DFT results

r²SCAN+U run on orthorhombic NiSO4 in Pmn21, no. 31, at 300 K finished: lattice thermal conductivity = 6.5 W/(m K), isotopically pure lattice thermal conductivity = 6.6 W/(m K), lattice thermal conductivity in 100 nm grains = 4.5 W/(m K), lattice thermal diffusivity = 2.5 mm²/s, isochoric heat capacity = 2.57 MJ/(m³ K), heat capacity weighted anharmonic linewidth percent of frequency = 1.6